Calculated properties

amorphous Ga-Zn oxide (Ga:Zn = 5:1), O atom (bonded to 2 Ga and 1 Zn; 1.89 Å from the defect) at interstitial H (charge +1; as a hydroxyl; nearest metals Ga at 2.4 Å, Ga at 2.4 Å, Ga at 2.5 Å, Ga at 2.9 Å and Zn at 3.1 Å) | HSE06 on r²SCAN geometries (remark: such values missed their lab check; a learned potential made the glass) | C_Q (e²qQ/h) of ¹⁷O -5.08 MHz
a-InGaO (In:Ga = 1:5), O atom (bonded to 1 In and 3 Ga at 1.89 to 2.26 Å), sample 6, generated by quenching, no defect introduced | r²SCAN (remark: such values missed their lab check; a learned potential made the glass) | C_Q (e²qQ/h) of ¹⁷O 3.37 MHz | η (EFG) 0.34